Calculated properties

a Si vacancy with added H near the interface of SiO2 on Si(001) (model 3) (3.4 Å into the Si from interface 1) was studied in HISS (remark: one site in one model; includes a wider rearrangement of the stack; the same calculation in HSE06 missed its lab check), where its transition level above valence band of Si (0/-1) equals 0.96 eV.

Within r2SCAN, interstitial H near the Si4O5N2/Si(001) interface (1.9 Å into the amorphous Si4O5N2 from interface 2, bonded to 1 N at charge +1, bonded to 1 Si at charge -1) (remark: one site in one model; one charge is only metastable; its depth differs with its charge; the same calculation in HSE06 missed its lab check) is found to have a transition level above valence band of Si (+1/-1) of 0.80 eV.

an O vacancy with added F near the interface of HfO2 on Si(001) (0.3 Å into the amorphous HfO2 from interface 1, the upper (001) face of Si against HfO2) was studied in TASK (remark: one site in one model; one charge is only metastable; the same calculation in HSE06 missed its lab check), where its transition level above valence band of Si (+1/0) equals 1.52 eV and its transition level above valence band of Si (+1/-1) equals 1.08 eV.

an O vacancy near the interface in HfO2/SiO2/Si(110) (1.0 Å into the amorphous SiO2 from interface 2, the first interface of SiO2 with HfO2, at a site bonded to 2 Hf + 1 Si) was studied in TASK (remark: one site in one model; one charge is only metastable; the same calculation in HSE06 missed its lab check), where its transition level above valence band of Si (+1/0) equals -0.70 eV.

near-interfacial nitrogen vacancy in the Si3N4/Si(001) system (0.1 Å into the Si from interface 1) was studied in HISS (remark: one site in one model; the same calculation in HSE06 missed its lab check), where its transition level above valence band of Si (+1/0) equals 0.54 eV and its transition level above valence band of Si (0/-1) equals 1.17 eV.

Within r2SCAN, interstitial H near the Al2O3/Si(001) interface (7.9 Å into the Si from interface 2, the lower (001) face of Si against Al2O3, bonded to 2 Si at charge +1, bonded to 1 Si at charge -1) (remark: one site in one model; the same calculation in HSE06 missed its lab check) is found to have a transition level above valence band of Si (+1/-1) of 0.54 eV.